Calculated properties

When cadmium at the aluminum position (Cd(Al)) in w-AlN is calculated with r²SCAN, the Bader charge of the Cd atom (defect charge -1) is 0.96 e.
When Cd on Hf's site in HfO2 in Pca21 is calculated with r²SCAN, the Bader charge of the Cd atom (defect charge 0) is 1.35 e and the Bader charge of the Cd atom (defect charge -2) is 1.37 e.
We ran r2SCAN+rVV10 on Cd on W's site in 2H-WS2 in P63/mmc (remark: this charge state isn't settled) and found that its Bader charge of the Cd atom (defect charge 0) is 0.89 e and its Bader charge of the Cd atom (defect charge -2) is 0.92 e.
We ran r2SCAN+rVV10 on cadmium at the indium position (Cd(In)) in ZB InAs and found that its Bader charge of the Cd atom (defect charge -1) is 0.55 e.
When cadmium at the indium position (Cd(In)) in c-In2O3 (on the 24d site with 6 O neighbours at a mean 2.19 Å) is calculated with r²SCAN (remark: this charge state isn't settled), the Bader charge of the Cd atom (defect charge +1) is 1.42 e and the Bader charge of the Cd atom (defect charge -1) is 1.30 e.
When cadmium at the silicon position (Cd(Si)) in 4H-SiC (on the 2b site with 4 C neighbours at a mean 1.89 Å) is calculated with r²SCAN, the Bader charge of the Cd atom (defect charge 0) is 0.78 e, the Bader charge of the Cd atom (defect charge -1) is 0.75 e and the Bader charge of the Cd atom (defect charge -2) is 0.73 e.
We ran r²SCAN on Cd on Al's site in InAl7N8 in Cm (an ordered alloy, on the 2a site with 4 N neighbours at a mean 1.91 Å) and found that its Bader charge of the Cd atom (defect charge -1) is 0.95 e.
We ran r²SCAN on cadmium at the gallium position (Cd(Ga)) in zinc-blende GaAs in F-43m and found that its Bader charge of the Cd atom (defect charge -1) is 0.50 e.